{"formula": "Ga5InAs6", "sg": "No. 115", "xc": "EV93", "computed max. energy gap near E_F [eV]": 0.813, "computed gap between the highest occupied and lowest unoccupied levels [eV]": 0.813}
{"formula": "Sn2ZnY", "case": "(100)-oriented film, ~9 Å thick, outermost Sn replaced by Ge", "xc": "DFT-PBEsol", "N(E) within ~0.2 eV of E_F [states/eV per atom]": 0.477}
{"formula": "Ni3Pt4Co2", "sg": "No. 12", "xc": "MACE-MPA-0 (machine-learned potential)", "remark": "without LO-TO splitting", "highest phonon wavenumber at q = 0 (without LO–TO splitting) [cm⁻¹]": 244}
{"formula": "Zn2Mg2CsAs3", "sg": "No. 47", "case": "neutral arsenic interstitial, supercell size: 32 atoms", "xc": "DFT-r2SCAN", "largest host-atom relaxation distance [Å]": 0.620}
{"formula": "GaZnAg(100) slab", "sg": "No. 107", "case": "12.1 Å slab", "xc": "DFT-r2SCAN", "average nearest-neighbor distance [Å]": 2.662, "slab thickness between the outermost nuclei [Å]": 10.21, "closest atom–atom distance [Å]": 2.603}
{"formula": "Ga3AlN2As2", "sg": "Cm", "xc": "PET-OMAD-S (machine-learned potential)", "formation energy from the elements [eV/atom]": -0.24}
{"formula": "Sc4Ge2O", "sg": "No. 139", "case": "tin dopant on a germanium site, on 1 of 10 sublattice sites", "xc": "DFT (LDA)", "remark": "doubtful: it includes the strain energy of another functional's geometry", "substitution energy E_sub [eV]": 0.35}
{"formula": "GaV2C MAX phase", "case": "nickel dopant on a gallium site, on 1 of 8 sublattice sites", "xc": "DFT-r2SCAN", "a-axis length [Å]": 2.908, "c [Å]": 12.78, "average of the 12 shortest interatomic distances from the doping site [Å]": 2.790, "relative change in volume per atom [%]": -0.693}
{"formula": "FeCo4Al5", "sg": "P4/mmm", "case": "(110) surface, 4.0 Å film", "xc": "SevenNet-0 (machine-learned potential)", "E_surf [J/m²]": 2.18}
{"formula": "Ga3BAs4", "sg": "No. 156", "case": "neutral interstitial hydrogen atom, supercell size: 32 atoms", "xc": "optB88-vdW", "N(E) within ~0.4 eV of E_F [states/eV per atom]": 0.101}
{"formula": "HgP2", "sg": "P43212", "case": "Pb substituting for P (next to 2 P), 1 in 32", "xc": "r2SCAN+SOC", "remark": "doubtful: it includes the strain energy of another functional's geometry", "substitution energy E_sub [eV]": 1.41}
{"formula": "La2Zn3GaGe4", "sg": "C222", "case": "Sr substituting for La, 1 in 6", "xc": "DFT-PBEsol", "N(E) within ~0.4 eV of E_F [states/eV per atom]": 0.325}